DFT results

| Formula | Space group | System | Theory | Result |
|---|---|---|---|---|
| FeRu3Ir4 | Cmmm | no spin | DFT (PBE) | shear modulus 220 GPa; modulus of elasticity in tension 538 GPa |
| BiCoF6 | P-1 | - | r²SCAN+U | maximum magnetic moment on an individual atom 3.15 μ_B; volume magnetization μ_0M 0.00 T; lowest energy among non-FM spin configurations, referenced to FM -9 meV per magnetic atom |